Simulation summary

Ag3AuZn4 [I4/mmm]; DFT (r2SCAN); per-atom electron population of the occupied Ag(4d) states 9.9; band center ε_4d − EF of occupied Ag states -5.44 eV; per-atom electron population of the occupied Au(5d) states 9.8; band center ε_5d − EF of occupied Au states -5.18 eV; per-atom electron population of the occupied Zn(3d) states 10; band center ε_3d − EF of occupied Zn states -7.89 eV
Ce2Fe2O3S2 [I4/mmm]; DFT (r2SCAN); electric field gradient Vzz at Fe -5.14 ×10²¹ V/m²; asymmetry parameter of the electric field gradient at Fe 0.37; electric field gradient Vzz at S -3.63 ×10²¹ V/m²; asymmetry parameter of the electric field gradient at S 0.08; absolute value of the nuclear quadrupole coupling constant of sulfur 6.09 MHz; maximum sulfur nuclear quadrupole resonance (NQR) frequency 3.05 MHz
C13H17BrCl2N2OPtS [P-1]; r²SCAN+rVV10; conduction-band effective mass 9.00 m_0
Li2CdSn [Fm-3m, #225]; DFT (r2SCAN); imaginary part of the interband dielectric function at 0.5 eV 39; imaginary part of the interband dielectric function at 0.75 eV 11; imaginary part of the interband dielectric function at 1 eV 4.9; imaginary part of the interband dielectric function at 1.25 eV 16; imaginary part of the interband dielectric function at 1.5 eV 15; imaginary part of the interband dielectric function at 2 eV 48
Ce12Re5C15 [P-62m, #189]; DFT (r2SCAN); formation energy from the elements -0.40 eV per atom
TiTaC2 [R-3m, #166]; DFT (r2SCAN); DOS at EF 0.28 per eV per atom
Mn3O4F2 [P21/c, #14]; r²SCAN+U; formation energy from the elements -2.15 eV per atom
KCu2TiCl8 [P-1, #2]; r²SCAN+U+rVV10; Cu–Cl nearest-neighbor distance 2.22 Å; Ti–Cl nearest-neighbor distance 2.29 Å; K–Cl nearest-neighbor distance 3.09 Å